DFT results

compound  system  functional  remark  principal ²⁷Al hyperfine value (smallest in size) [MHz]  principal ²⁷Al hyperfine value (middle in size) [MHz]  principal ²⁷Al hyperfine value (largest in size) [MHz]
w-AlN  Tc substituting for Al (Tc(Al)), charge -2, spin 2, about Cs symmetry, nucleus: Al with 4 N at 1.82 to 1.91 Å, 3.01 Å from the atom with the most spin, mean of 2 alike  HSE06  the isotropic part lacks core polarization  2.47  3.38  4.32